{"compound": "zinc-blende GeSi", "space_group": "F-43m", "system": "Si-site Re (Re_Si), ordered compound, not a random alloy, M_tot(q = +1) = 2 μB, M_tot(q = 0) = 1 μB", "method": "DD-r2SCAN", "transition level above valence band (+1/0) [eV]": 0.06, "transition level below conduction band (+1/0) [eV]": 1.04}
{"compound": "Si", "system": "Cl interstitial paired with a substitutional Sb dopant (Cl_i–Sb_Si), total magnetization (μB): 1 for q = +1, 0 for q = 0, metastable minimum for q = +1", "method": "DFT-r2SCAN", "remark": "it has rearranged away from the named sites; one charge is never the lowest (negative U); the pair isn't bound at some charges; this method missed its lab check", "transition level above valence band (+1/0) [eV]": 0.22, "transition level below conduction band (+1/0) [eV]": 0.55}
{"compound": "Pt adatom on a freestanding 1T-phase SnS2 monolayer", "method": "dielectric-dependent range-separated hybrid r2SCAN", "remark": "the defect holds the carrier little better than the perfect sheet does; such values missed their lab check", "transition level above valence band (+2/+1) [eV]": 0.48, "transition level below conduction band (+2/+1) [eV]": 3.11, "transition level relative to the vacuum level (+2/+1) [eV]": -7.55}
{"compound": "quartz-type GeO2", "system": "O-site Cl (Cl_O)", "method": "DFT-HSE06", "remark": "the host's gap may be too narrow; this method missed its lab check", "transition level above valence band (+1/-1) [eV]": 4.81, "transition level below conduction band (+1/-1) [eV]": 1.04}
{"compound": "sinoite (N2OSi2)", "system": "Co interstitial (Co_i)", "method": "r2SCAN with HSE06 band edges", "remark": "a lower state may be missing; less sure for a partly filled d or f shell; a charge may not be stable; an unsure finite-size correction; the carriers may be the host's own; the host's gap may be too narrow", "transition level above valence band (-2/-3) [eV]": 6.34, "transition level below conduction band (-2/-3) [eV]": 0.27}
{"compound": "m-HfO2", "system": "Mo interstitial (Mo_i), ground-state configuration in each charge state", "method": "DFT-r2SCAN", "remark": "not checked against measurements", "transition level above valence band (+2/+1) [eV]": 2.81, "pressure coefficient of the transition level's height above the valence band (+2/+1) [meV/GPa]": 56, "pressure coefficient of the transition level's depth below the conduction band (+2/+1) [meV/GPa]": -51}
{"compound": "Ta_Mo with adjacent adsorbed H in monolayer 2H-MoTe2 without substrate", "method": "rev-vdW-DF2", "remark": "the same atoms are lower as another defect; such values missed their lab check", "transition level above valence band (0/-1) [eV]": 1.39, "transition level below conduction band (0/-1) [eV]": -0.29, "transition level relative to the vacuum level (0/-1) [eV]": -3.69}
{"compound": "an extra Mg atom in amorphous SiO2 of ordinary density, built by bond switching", "system": "mean over cells' lowest sites", "method": "DD-PBE0 on r2SCAN geometries", "remark": "not checked against measurements; the glass is a bond-switching model", "transition level above valence band (+2/0) [eV]": 6.36}
{"compound": "B-O5Ta2", "system": "Ta-site Pt (Pt_Ta)", "method": "r2SCAN with HSE06 band edges", "remark": "not converged with the cell's size; spin-orbit coupling matters here, and is left out; less sure for a partly filled d or f shell; the carriers may be the host's own; a charge may not be stable; the host's gap is unsure", "transition level above valence band (+3/+2) [eV]": 0.52, "transition level below conduction band (+3/+2) [eV]": 4.23}
{"compound": "monoclinic O2Zr", "system": "vacant Zr site paired with O-site Cl (Va_Zr–Cl_O), ground-state configuration in each charge state", "method": "DFT-HSE06", "remark": "its two charges lie on unlike sites or axes; not checked against measurements", "transition level above valence band (-1/-3) [eV]": 2.06, "pressure coefficient of the transition level's height above the valence band (-1/-3) [meV/GPa]": 20, "pressure coefficient of the transition level's depth below the conduction band (-1/-3) [meV/GPa]": -24}
{"compound": "ScAl7N8", "space_group": "Cm", "system": "Ru on Al's site, an ordered alloy, on the 2a site with 4 N neighbours at a mean 1.91 Å", "method": "DFT-HSE06", "remark": "less sure for a partly filled d or f shell; the host's gap may be too narrow", "transition level above valence band (-1/-2) [eV]": 3.93, "transition level below conduction band (-1/-2) [eV]": 1.45}
{"compound": "In on Mo's site in free-standing monolayer 2H-MoS2", "method": "rev-vdW-DF2", "remark": "such values missed their lab check", "transition level above valence band (-1/-2) [eV]": 1.93, "transition level below conduction band (-1/-2) [eV]": -0.20, "transition level relative to the vacuum level (-1/-2) [eV]": -4.23}
{"compound": "S-site Sb in free-standing 2H-WS2 single layer", "method": "r2SCAN+rVV10", "remark": "such values missed their lab check", "transition level above valence band (+1/0) [eV]": -0.21, "transition level below conduction band (+1/0) [eV]": 2.18, "transition level relative to the vacuum level (+1/0) [eV]": -6.16, "transition level above valence band (0/-1) [eV]": 0.75, "transition level below conduction band (0/-1) [eV]": 1.22, "transition level relative to the vacuum level (0/-1) [eV]": -5.20}
{"compound": "zircon (O4SiZr)", "system": "Zr-site P (P_Zr)", "method": "DFT-HSE06", "remark": "the host's gap may be too narrow; this method missed its lab check", "transition level above valence band (+1/-1) [eV]": 2.73, "transition level below conduction band (+1/-1) [eV]": 3.72}
{"compound": "2H-MoSe2", "system": "Mo-site C (C_Mo)", "method": "DD-RSH-CAM", "remark": "a charge may not be stable", "transition level above valence band (+1/0) [eV]": 0.22, "transition level below conduction band (+1/0) [eV]": 1.16, "transition level above valence band (0/-1) [eV]": 0.33, "transition level below conduction band (0/-1) [eV]": 1.06, "transition level above valence band (-1/-2) [eV]": 1.14, "transition level below conduction band (-1/-2) [eV]": 0.24}
{"compound": "AlN", "system": "Al-site Li (Li_Al)", "method": "DFT-HSE06", "remark": "a charge may not be stable; the host's gap may be too narrow", "transition level above valence band (+4/0) [eV]": 0.24, "transition level below conduction band (+4/0) [eV]": 5.36}